C38-type MnAlGe, (100) facet, 9.6 Å film by PET-OMat-S (machine-learned potential) → surface energy γ 1.3 J/m^2
Mg4CdS5 in I-4m2, (100) surface, 4.0 Å film by r²SCAN+rVV10 → ionisation energy 6.5 eV
brucite MgH₂O₂, two-dimensional structure, 3 layers by PBEsol+D3 → hole conductivity effective mass (directional harmonic mean) 0.957 m_0
orthorhombic ordered W₀.₅Mo₀.₅ in Cmmm, #65, (010) facet, 4.5 Å film by PBEsol → E_vac − E_F 4.6 eV
monoclinic SnGe₂O₆ in C2/c, #15, (001) facet, 7.9 Å film by HSE06@PBE → computed smallest valence-to-conduction band gap at the same k-point 2.760 eV
orthorhombic ordered Mg₀.₇₅Zn₀.₂₅S in Cmmm, #65 by HSE06@PBE → computed widest band gap in the vicinity of the Fermi level 2.280 eV, computed gap between the highest occupied and lowest unoccupied levels 2.280 eV
tetragonal TiWAl₆ in P4/mmm, #123, Nb_Ti, 1 in 4 by r2SCAN (remark: doubtful: it includes the strain energy of another functional's geometry) → substitutional energy -0.1 eV
HfS₂, two-dimensional structure by PBEsol → ionisation energy 6.4 eV
monoclinic Ge₂SiN₄ in Pm, #6 by vdW-DF-cx → computed band-gap energy 2.9 eV
monoclinic NbSnS₄ in P2/m, #10, two-dimensional structure, 2 layers by PBE+D3(BJ) → cleaving energy 0.4 J/m^2
trigonal Ga₁₂SbTe₈Se₃ in P31m, #157, middle pair by PBE+D3 → total spin moment per cell 0.000 μB, maximum atom-resolved spin moment 0.000 μB
rhombohedral Si₂CGe in R3m, #160, (11-20) facet, 10.1 Å film by PBEsol → electronic density of states near the Fermi level (within about 0.2 eV) 0.304 states/eV per atom
orthorhombic BP in Fmm2, #42, two-dimensional structure, 5 layers by rev-vdW-DF2 → average nearest-neighbor distance 1.855 Å, thickness t measured between outermost atomic centres 14.41 Å, average interlayer spacing 3.600 Å
trigonal ordered Cd₀.₅Hg₀.₅Te in P3m1, #156, (11-20) facet, 11.5 Å film by SCAN → E_vac − E_CBM 4.3 eV
trigonal TaGe₂ in P3₂12, #153 by PBEsol → length of lattice vector a 4.943 Å, c 6.743 Å
tetragonal ordered HfGe₀.₅Si₀.₅O₄ in I-4, #82 by r²SCAN+D3(BJ) → formation enthalpy -3.1 eV/atom
BaSrSbVO6 in Pm by PBE → electronic density of states near the Fermi level (within about 0.4 eV) 0.163 states/eV per atom, spin polarization near E_F 65.49 %, maximum atom-resolved spin moment 0.615 μB
AuGa, (001)-cut slab, about 10 Å thick, with Al for the outermost Ga by revPBE → E_vac − E_F 4.1 eV
orthorhombic ordered In₀.₅Ga₀.₅Se in Pmn2₁, #31, two-dimensional structure, 1 layer by PBE+D3(BJ) → computed smallest valence-to-conduction band gap at the same k-point 1.819 eV
SbGaSe2Te in R3m, sheet, 2 layers by PBEsol+D3(BJ) (remark: doubtful) → E_vac − E_F 4.2 eV
tetragonal Li₂PbGeS₄ in I-42m, #121, Ga_Ge, 1 in 4 by LDA → computed widest band gap in the vicinity of the Fermi level 2.044 eV, computed gap between the highest occupied and lowest unoccupied levels 0.000 eV; vs lab value: undoped Li2PbGeS4 (tetragonal, I-42m): band gap 2.41 eV
hexagonal Cu₂GaBi in P-6m2, #187 by PBEsol → formation enthalpy 0.1 eV/atom
Sc3Al2N5 in R-3m, O substituting for N (next to 3 Al and 3 Sc), 20% O by PBE → length of lattice vector a 3.071 Å, c 38.09 Å, mean distance between the dopant and its 6 nearest neighbours 2.251 Å, relative change in volume per atom 0.574 %
ZnInAlS4 in R3m, (11-20) surface, 7.9 Å film by PBE → ionisation energy 5.8 eV